Computed values

rev-vdW-DF2 with spin-orbit coupling gives a bilayer of GaSe-type GaInS2 (S-Ga-In-S from the bottom) on HfSe2 in AbC BccB stacking (stacking listed bottom to top, anions in uppercase, layers strained to a common in-plane lattice constant) (remark: not checked against measurements) a calculated energy band gap of 0.30 eV.
harmonic transition-state theory on r2SCAN+rVV10//rev-vdW-DF2 gives the surface reaction HCOOH* → HCO* + OH* on Rh(111) precovered with 1.3 (Cp)/nm² (supercell area of 1.57 nm²) (remark: the same calculation in rev-vdW-DF2 missed its lab check on clean surfaces' barriers; any barrier to entering the layer is left out; the slab's lower magnetic state isn't used) a log10 of the unblocked reaction probability per gas-surface encounter at 300 °C (no blocking by the layer) of 0.0.
rev-vdW-DF2//r2SCAN+rVV10 predicts that the reaction Al* + PEt3(g) → Al(PEt3)* at the added Al atom (originally bonded to 5 F) on (01-12) face of α-AlF3 after addition of one AlF3 formula unit (1.92 nm² supercell) (remark: not checked against measurements; a state may be metastable) has a reaction energy ΔE for taking up the ligand of -1.09 eV.
HSE06 on r2SCAN geometries predicts that the recoil ejection of OH from the surface of amorphous HfO2 with 6.7 OH per nm² (OH with 2 O-Hf bonds to the surface given a translational kick straight out along the normal, its O starting 1.41 Å under the highest atom, in a 1.19 nm² cell at 0 K) (remark: not checked against measurements; a learned potential made the glass) has an energy to remove a neutral OH fragment to infinity without any relaxation of 6.29 eV.
r2SCAN+rVV10//rev-vdW-DF2 gives Sc(Me-amd)3 adsorbed on Al/Sc-terminated Al3Sc(111) precovered with 15.3 Al per nm² (2.03 nm² cell, Me-amd: N,N'-dimethylacetamidinate) (remark: the same calculation in rev-vdW-DF2 missed its lab check on clean surfaces; the surface itself rearranges; the layer rearranges into a higher form than its reference, and a lower one may exist) an adsorbate binding energy (negative = attractive) of -2.98 eV.
r2SCAN ΔSCF predicts that an In atom (neighbours O at 2.07, 2.11, 2.11, 2.18 and 2.31 Å; nearest metal In at 3.27 Å; 2.18 Å from the defect) at an O vacancy (charge +2; the missing O was bonded to 3 In and 1 Zn; nearest metals In at 2.2 Å, In at 2.4 Å, In at 2.4 Å, Zn at 2.9 Å and Ga at 3.5 Å) in amorphous In-Ga-Zn oxide (In:Ga:Zn = 2:1:1) (remark: not checked against measurements; a learned potential made the glass; includes a lasting rearrangement of the glass; without the cell's charged background, about 0.2 eV higher per unit of positive charge) has an In 3d chemical shift in binding energy, referenced to the average of all In sites in the defect-free film of 0.28 eV.
r2SCAN ΔSCF predicts that an O atom (neighbours Ga at 1.92 Å (which has 5 O), Ga at 2.05 Å (4 O), In at 2.19 Å (6 O), In at 2.21 Å (4 O); 2.43 Å from the defect) at an O vacancy holding one H (charge +1; as H on metal; the missing O was bonded to 1 In and 2 Ga; nearest metals Ga at 1.6 Å, In at 2.1 Å, Ga at 2.1 Å, In at 3.5 Å and Ga at 3.7 Å) in amorphous indium-gallium oxide (1:1 In:Ga) (remark: not checked against measurements; a learned potential made the glass; without the cell's charged background, about 0.2 eV higher per unit of positive charge) has an O 1s chemical shift in binding energy, referenced to the average of all O sites in the defect-free film of 0.40 eV.
r2SCAN + T-matrix and Boltzmann transport gives Ge at the Te position (GeTe) in zinc telluride (N_defect = 1e20 cm^-3, charge state -2, free-carrier scattering omitted) (remark: this method missed its lab check on dopants that give free carriers; the change in the bonds probably reaches beyond the atoms calculated) a mean inverse phonon lifetime at 0.5 THz from the defect mass difference alone of 0.016 ns⁻¹, a mean inverse phonon lifetime at 1 THz from the defect mass difference alone of 0.33 ns⁻¹, a mean inverse phonon lifetime at 1.5 THz from the defect mass difference alone of 3.1 ns⁻¹ and a mean inverse phonon lifetime at 2 THz from the defect mass difference alone of 8.4 ns⁻¹.
B3LYP-D4/C-PCM gives the second intermediate in the aqueous cleavage of the Si-N bond of SiF2-NH in the ring SiF2NH(SiH2NH) (a cluster model of silicon nitride) by HF (3 further explicit waters, etchant at 1 mol/L, associative path; at this point: adduct) a Si-N bond distance (bond to the leaving group) of 2.032 angstrom.
hybrid DFT (HSE06) gives Fe at the Ti position (FeTi) in rutile titanium(IV) oxide [P42/mnm, #136] (charge -1, spin 5/2, about D2h symmetry, nucleus: Ti with 6 O at 1.92 to 2.00 Å, 2.96 Å from the atom with the most spin, mean of 2 alike) (remark: hardly checked against measurements for such a metal) a smallest-magnitude principal value of the ⁴⁷Ti hyperfine tensor of -0.30 MHz, a ⁴⁷Ti principal hyperfine coupling constant (intermediate in magnitude) of -0.35 MHz, a ⁴⁷Ti hyperfine matrix eigenvalue with the largest absolute value of -0.84 MHz and a core-polarization contribution to the ⁴⁷Ti isotropic hyperfine coupling of -0.02 MHz.
HSE06 on r2SCAN+rVV10 geometries gives polar orthorhombic (Pca21) Hf0.5Zr0.5O2 with La on 6.25% of the cation sites, Gd on 6.25% of the cation sites and compensating vacancies on 3.12% of the O sites (stress-free, one quasi-random Hf14Zr14La2Gd2O62 cell, lowest unconstrained path found for polarization reversal in 32 formula units) (remark: 4f levels left out) a calculated energy band gap (at the transition state) of 5.19 eV.
HSE06 on r2SCAN geometries gives an O atom (bonded to 1 In and 2 Zn; to 1 In and 3 Zn without the defect; 3.80 Å from the defect) at interstitial H (charge +1; as a hydroxyl; nearest metals Zn at 2.3 Å, Zn at 2.4 Å, Zn at 2.5 Å, Zn at 2.8 Å and In at 3.3 Å) in amorphous indium-zinc oxide (1:3 In:Zn) (remark: such values missed their lab check; a learned potential made the glass; includes a lasting rearrangement of the glass; the sign means little, as η is near 1) an oxygen-17 quadrupolar coupling C_Q of -3.92 MHz.
TASK gives gallium vacancy near the heterointerface of pseudomorphic Al0.25Ga0.75N grown on GaN(0001) (4.2 Å from interface 1 toward the Al0.25Ga0.75N interior, Ga-face ((0001)) GaN abutting Al0.25Ga0.75N, 4 N neighbour shell) (remark: one site in one model; a broken-symmetry spin state; the same calculation in HSE06 missed its lab check) an effective correlation energy U_eff at charge state 0 of 0.86 eV.
DFT (r2SCAN) predicts that Ge at the Y position neighboring Ge at the Y position (GeY–GeY) in cubic yttrium sesquioxide (charge state 0, Y site with 6 O neighbours at 2.25–2.33 Å and Y site with 6 O neighbours at 2.28 Å) has a Bader atomic charge at a single Y site (distance to defect centre: 5.1 Å) of 2.20 e and a Bader atomic charge at a single Y site (distance to defect centre: 5.4 Å) of 2.21 e.
r2SCAN molecular dynamics gives the recoil ejection of AlBr2 from the surface of initially bare Al(111), then modified (added Br: 4.8 per nm²) (kick along the outward normal to the group AlBr2 as a whole, which has 1 Al-Al and 1 Al-Br bonds to the surface and whose Al lies 0.98 Å below the highest atom, 0.83 nm² cell at 0 K, one trajectory after a recoil of 4.764 eV, the departing fragment being the kicked atoms with any ligands that hung on them, less any that have broken away) a restoring force on the departing fragment at 23.44 fs of 1.16 eV/Å, a restoring force on the departing fragment at 50.71 fs of 1.46 eV/Å, a restoring force on the departing fragment at 77.98 fs of 1.67 eV/Å, a restoring force on the departing fragment at 105.25 fs of 1.73 eV/Å, a restoring force on the departing fragment at 144.21 fs of 1.36 eV/Å and a restoring force on the departing fragment at 194.86 fs of 1.02 eV/Å.
B3LYP-D4/C-PCM predicts that the first intermediate in the aqueous cleavage of the Si-Si bond of Si(OH)3-SiF3 (a cluster model of silicon) by F⁻ (3 further explicit waters, etchant at 1 mol/L, associative path; at this point: adduct) has a d(Si–Si) for the bond to the leaving group of 2.420 angstrom, a Si-F bond length (entering group) of 1.721 angstrom and an angle between the newly bound group and the leaving group at the reaction center of 178 deg.
hybrid DFT (HSE06) gives C on Al's site next to Cl on O's site in alpha-Al2O3 [R-3c] (charge +1, spin 1/2, about C1 symmetry, nucleus: O with 1 C at 1.40 Å and 3 Al at 1.95 to 2.18 Å, 1.4 Å from the atom with the most spin) a smallest-magnitude principal value of the ¹⁷O hyperfine tensor of -13.4 MHz, an intermediate-magnitude principal value of the ¹⁷O hyperfine tensor of -15.7 MHz, a principal component of A(¹⁷O) with the largest absolute value of -44.3 MHz and a core spin-polarisation contribution to A_iso(¹⁷O) of 5.20 MHz.
PBEsol on HSE06 geometries predicts that Pb on Si's site in β-Si3N4 [P63/m] (charge -1, spin 1/2, about Cs symmetry, nucleus: Pb with 4 N at 2.12 to 2.15 Å, part of the defect and with the most spin) (remark: this charge is never the stable one; the isotropic part lacks core polarization) has a ²⁰⁷Pb isotropic hyperfine constant A_iso of 30543 MHz and an anisotropic ²⁰⁷Pb hyperfine constant b (A∥ = a + 2b) of -17.4 MHz.
CCSD(T)//ωB97X-D3(BJ) gives the protonolysis reaction SiBr2(OCH3)2(g) + CH3OH(g) → SiBr(OCH3)3(g) + HBr(g) an enthalpy of reaction at 298 K of -32.1 kJ/mol.
hybrid DFT (HSE06) gives a substitutional N dopant neighboring a substitutional Si dopant (NGe–SiGe) in germanium (at the measured lattice, charge 0, spin 1/2, about Cs symmetry, nucleus: Si with 1 N at 1.80 Å and 3 Ge at 2.42 to 2.50 Å, part of the defect, 3.8 Å from the atom with the most spin) (remark: the isotropic part lacks core polarization) an isotropic ²⁹Si hyperfine parameter A_iso of 2.09 MHz and an anisotropic ²⁹Si hyperfine constant b (A∥ = a + 2b) of -0.84 MHz.
LAK on r2SCAN geometries gives an O atom (bonded to 1 In and 2 Ga; 3.43 Å from the defect) at interstitial H (charge +1; as a hydroxyl; nearest metals Ga at 2.5 Å, In at 2.6 Å, Ga at 2.7 Å, Ga at 2.8 Å and In at 3.2 Å) in amorphous indium-gallium oxide (1:2 In:Ga) (remark: such values missed their lab check; a learned potential made the glass) an oxygen-17 quadrupolar coupling C_Q of 5.15 MHz.
DFT (PBEsol) gives the band of the Hf-O stretch of OH bonded to Hf (mixed with the bend of OH bonded to Hf; the higher in wavenumber of 2 such; one mode per cell) at the reacting site before the step Hf-O-H* + HfCl4 → Hf-O-HfCl3* + HCl (earlier: HfCl4 binds at O-H and loses Cl as HCl, then H2O replaces the grafted group's Cl with OH, releasing HCl (three times)) on OH-terminated α-cristobalite SiO2(101) with 4.9 single Si-OH groups per nm² (1.6 nm² surface cell) (remark: not checked against measurements; less sure, as it couples to atoms that were held) an IR intensity per cell with the field normal to the surface of 0.9 km/mol.
LAK on r2SCAN geometries gives a Ga atom (bonded to 4 O; 3.74 Å from the defect) at an O vacancy holding one H (charge +1; as H on metal; the missing O was bonded to 2 Ga and 1 Zn; nearest metals Ga at 1.9 Å, Ga at 1.9 Å, Zn at 2.3 Å, Zn at 3.6 Å and Zn at 3.7 Å) in amorphous In-Ga-Zn oxide (In:Ga:Zn = 1:4:1) (remark: such values missed their lab check; a learned potential made the glass) a ⁷¹Ga NMR quadrupolar coupling parameter C_Q of 21.9 MHz.
CCSD(T)//ωB97X-D3(BJ) predicts that Ru(C3H5)(CO)2(g) + e⁻ → Ru(CO)2⁻(g) + C3H5(g) (remark: not checked against measurements) has a thermochemical threshold at 0 K of 1.80 eV.
r2SCAN with semicore states predicts that an O atom (bonded to 3 Ga at 1.87 to 1.98 Å) in Ga2O3 (amorphous) (quenched sample no. 6, free of defects) (remark: such values missed their lab check; a learned potential made the glass) has an oxygen-17 quadrupolar coupling C_Q of -2.74 MHz.
RPBE on rescaled rev-vdW-DF2 geometries predicts that substitutional Hf at the Si site 3.4 Å below the Si/Ti-terminated TiSi(210) surface (in the b < c < a setting) (remark: the same calculation in rev-vdW-DF2 missed its lab check on pure metals) has a formation energy of substitutional Hf on the Si site (referenced to the elemental solids) of 3.65 eV and a segregation energy relative to the equivalent site 5.0 Å below the surface (negative if this site is favored) of 0.21 eV.
DFT (r2SCAN) predicts that F occupying the oxygen site in amorphous 4:2:3 In-Ga-Zn oxide (at an O site with original In–O bond lengths of 2.07, 2.10 and 2.17 Å) (remark: a learned potential made the glass; not checked against measurements; one site in one model) has a Fermi level, counted upwards from the conduction band minimum, at which the ion takes two electrons and parts into a neutral O vacancy and a distant ion (charge +1) of 0.85 eV.
LAK with a full core hole on r2SCAN geometries predicts that an O atom (neighbours Ga at 1.83 Å (which has 4 O), Zn at 1.97 Å (4 O), Zn at 2.07 Å (4 O), Zn at 2.31 Å (4 O)) in amorphous gallium-zinc oxide (1:1 Ga:Zn) (melt-quench model no. 3, without defects, 1 eV smearing, energy calibration from the experimental ZnO peak position) (remark: such values missed their lab check; a learned potential made the glass) has a leading-edge position of the O K-edge XAS at σ_abs = 0.25 Mb of 532.20 eV, a centroid energy of the O K-edge absorption spectrum between 528 and 548 eV of 538.39 eV, an O K-edge NEXAFS peak position (1st of 2) of 533.9 eV and an O K-edge absorption peak energy (2nd of 2 peaks) of 537.5 eV.
harmonic transition-state theory on RPBE//rev-vdW-DF2 predicts that the elementary step CH3OH* → CH2OH* + H* on F-covered Mo(321) with 10.8 preadsorbed F atoms per nm² (supercell area of 1.11 nm²) has a lg(k_rev/s⁻¹) at 300 °C, site-normalised, unit coverages of 7.9 and a log10 of the unblocked reaction probability per gas-surface encounter at 300 °C (no blocking by the layer) of -17.1.
ωB97M-V/SMD//B3LYP-D4 gives the reaction of Si(OH)F2-OH with the HF2⁻ ion in water that breaks the Si-O bond (explicit solvation by 3 further H2O, 1 mol dm⁻³ etchant, by an associative mechanism) (remark: this method missed its lab check) an electronic energy of the silicon–oxygen bond cleavage transition state (TS3) referenced to the infinitely separated reactants of -41.8 kJ/mol and an electronic energy of the post-reaction complex with respect to the separated reactants of -96.6 kJ/mol.
HSE06 ΔSCF on r2SCAN geometries gives a metal with a share of the trapped electrons at interstitial H (charge -1; with two electrons trapped on metals) in InGaZnO4 (amorphous) (remark: not checked against measurements; a learned potential made the glass; without the cell's charged background, about 0.2 eV higher per unit of positive charge; some sites may ionize in a larger cell; some sites aren't minima in HSE06; most sites include a lasting rearrangement of the glass; most sites are probably less stable than at charge +1) an In 3d binding energy minus its mean value in the defect-free film (averaged over 68 In sites) of -0.53 eV, an In 3d BE shift vs. the defect-free film's In mean (lowest of 68 In sites) of -1.40 eV, a highest indium 3d binding-energy shift among the 68 sites occupied by indium, with that element's mean in the defect-free film taken as zero of 0.36 eV and an In 3d ⟨ΔE_b⟩ over the 19 sites with bonds to 3 O (zero at the mean In binding energy of the film without defects) of -0.38 eV.
HSE06 on r2SCAN geometries predicts that an added Ir atom in a-CaMgSi2O6 (charge q = -1, E_F − E_VBM = E_g/2, mean of the per-cell minimum-energy sites) (remark: not checked against measurements; a learned potential made the glass) has a solution energy relative to a free Ir atom of -2.04 eV.